At the binary-encounter-Bethe (BEB) theory on Hartree-Fock orbitals with an ωB97M-V threshold level, gaseous Ta(OMe)5 (name: pentamethoxotantalum) (remark: not checked against measurements; Hartree-Fock's electronic state may differ from DFT's) shows an electron-impact total ionization cross section (TICS) at 10 eV of 0.0576 Å², an electron-impact total ionization cross section (TICS) at 12 eV of 0.496 Å², an electron-impact total ionization cross section (TICS) at 15 eV of 2.35 Å², an electron-impact total ionization cross section (TICS) at 20 eV of 6.94 Å², an electron-impact total ionization cross section (TICS) at 30 eV of 15.0 Å² and an electron-impact total ionization cross section (TICS) at 50 eV of 22.6 Å².

At the HISS level, a vacancy of Ga in InGaZnO4 in P2/m (with its cations ordered, net spin 1 μB at charge -2 and 0 μB at charge -3) (remark: one charge is never the lowest (negative U); the same atoms are lower as another defect; such barriers missed their lab check, and real ones can be far lower) shows a classical activation energy for electron capture at charge -2, from the CC diagram of 0.02 eV, an electron capture barrier from Marcus theory (initial charge state -2) of 0.04 eV and a ΔE_b for h⁺ capture (Marcus), initial charge state -3 of 0.12 eV.

According to ωB97M-V//ωB97X-D3(BJ), gaseous GaH3(CO) (name: carbonyltrihydridogallium) has a H 1s weight in the hole orbital created by vertical ionization of 66 %, a Ga 4p weight in the hole orbital created by vertical ionization of 27 %, a vacated-MO fraction outside the free atoms' occupied AO shells (vertical ionization) of 4 % and a root-mean-square radius of the orbital emptied on vertical ionisation of 1.7 angstrom.

At the r2SCAN-D4//ωB97X-D3(BJ) level, the gas-phase dissociation InCl(NEtMe) → In(NEtMe) + Cl (remark: not checked against measurements) shows a bond dissociation energy at 0 K of 2.64 eV.

According to PBEsol ΔSCF on r2SCAN+rVV10 geometries, a Cl atom (bonded to Mo, and to Zn of the surface; Cl-Mo 2.48 Å, Cl-surface Zn 2.42 Å) of intact adsorbed MoO2Cl2 on hydroxylated wurtzite ZnO(0001) (5.6 bridging OH/nm²) (surface coverage 0.92 nm⁻²) (remark: its lab check passed, but had no case like this; the slab has an unscreened polarization field; partly dissociated, with a bond stretched by over 18%; the slab's own field lowers the top's lines by roughly 0.2 eV against the substrate's; a bond of the surface opens) has a Cl 2p3/2 core-electron binding energy (CEBE) from the adsorbate-free substrate's vacuum level on a scale anchored to one measured line of 202.45 eV.

At the optB88-vdW on rev-vdW-DF2 geometries level, an ordered monolayer of the phosphonic acid C12H27O3P (R-PO(OH)2 → RPO3H* + ½ H2, R = dodecyl) on bare Cu(100) surface (coverage 4.51 molecules nm⁻², 2 per surface cell) (remark: not checked against measurements; noisy by about 0.05 eV) shows a work function of the surface without the monolayer of 4.85 eV.

According to HSE06 (partly with r2SCAN force constants) + T-matrix and Boltzmann transport, As-site H in cubic BAs in No. 216 (1 x 10^20 uncharged defects per cm³ at 300 K, hydrogen relaxed away from the ideal site, within the RTA) (remark: the same calculation in r2SCAN missed its lab check; from a small supercell, whose images affect the defect strongly) has a phonon frequency at 50% thermal conductivity accumulation of 1.8 THz and a phonon mean free path at 50% cumulative thermal conductivity of 690 nm.

According to PBEsol, the Σ3 (112)[1-10] symmetric tilt CSL boundary in CsCl-type RuAl with Ru substituted by Cu (solute coverage of one atom per 0.87 nm²) (remark: not checked against measurements) has a Rice-Wang ΔW_sep per solute, most favorable free-surface site on either side of the fracture (< 0 embrittling) of -0.98 eV.

According to r2SCAN on r2SCAN+rVV10 geometries, a C atom (in C6H17HfN2Se; bonded to 2 H, N and C; one of 2 alike) of the adsorbed product of the step O-Hf(NEtMe)3* + H2Se → O-Hf(NEtMe)2(SeH)* + HNEtMe (earlier: Hf(NEtMe)4 binds at O-H and loses NEtMe as HNEtMe) on α-cristobalite SiO2(101) with 4.9 Q³ silanols/nm² (surface coverage 0.61 nm⁻²) (remark: the product may have lower forms) has a ground-state partial charge on C from Bader analysis of 0.40 e, a q_Bader(C) with the core hole (hole charge included) of -0.73 e and a change in adsorbate Bader electron population from the ground state to the core-hole state (overestimates electron transfer) of 0.07.

At the ωB97X-D3(BJ) level, gaseous HfCp2Me2 (name: bis(cyclopentadienyl)dimethylhafnium) shows a Hirshfeld atomic charge of Hf of 0.53 e, a Hirshfeld charge of each Cp ring of -0.03 e and a charge per CH3 ligand (Hirshfeld) of -0.24 e.

According to ωB97M-V//ωB97X-D3(BJ), gaseous ZrCl4(NH3) (name: amminetetrachlorozirconium) (remark: not checked against measurements) has a vertical IE of 11.12 eV, an adiabatic ionization energy of 10.02 eV, a vertical first electron affinity of 0.81 eV, an adiabatic electron affinity (EA_a) of 1.35 eV and an anion VDE of 1.81 eV.

According to rev-vdW-DF2, the H-transfer step from adsorbed CH2CO to the W(110) surface, CH2CO* → CHCO* + H* (remark: not checked against measurements) has a reaction energy E_rxn, non-interacting separate adsorbates of -0.71 eV.